Calculated properties

1. CaTi2O4-type MgAl2O4, Rh_Al center, substitution level 1/12: PBEsol calculated maximum bandgap in the neighbourhood of the Fermi energy 2.234 eV, calculated electronic gap between occupied and empty levels 2.234 eV
2. SiO2 in I41/amd, N substituting for O (site 1 of 3), 3.12% N: r²SCAN calculated maximum bandgap in the neighbourhood of the Fermi energy 3.930 eV, calculated electronic gap between occupied and empty levels 1.561 eV [measured: undoped SiO2 (phase not stated): band gap = 9.0 eV (indirect)]
3. SrPb2SnTe4 in P4/mmm: HSE06 calculated maximum bandgap in the neighbourhood of the Fermi energy 1.094 eV, calculated electronic gap between occupied and empty levels 1.094 eV
4. LiYS2 in I41/amd, neutral O interstitial, 32-atom cell: HSE06 calculated maximum bandgap in the neighbourhood of the Fermi energy 3.067 eV, calculated electronic gap between occupied and empty levels 3.067 eV